Crystal; Functional; Remark; Common logarithm of an upper bound to k in s⁻¹ at 300 °C, N2 bath gas at 100 Pa
the gas-phase reaction RuF4 → RuF3 + F; a collision-limit estimate on ωB97M-V//PBE0-D3(BJ) with Lindemann falloff; not checked against measurements; -13.8
gas-phase reaction Al(C2H5)2(CH3O) → Al(C2H5)(CH3O)(CH2) + CH3; a collision-limit estimate on ωB97M-V//PBE0-D3(BJ) with Lindemann falloff; not checked against measurements; -12.6
the gas-phase reaction CH3C(CH2)NH2 → CH3C(CH2)NH + H; a collision-limit estimate on CCSD(T)//PBE0-D3(BJ) with Lindemann falloff; not checked against measurements; -17.3
gas-phase reaction Al(EtCp)I2 → Al(cyclo[C(CH2)CHCHCHCH])I2 + CH3; a collision-limit estimate on ωB97M(2)//PBE0-D3(BJ) with Lindemann falloff; not checked against measurements; -12.0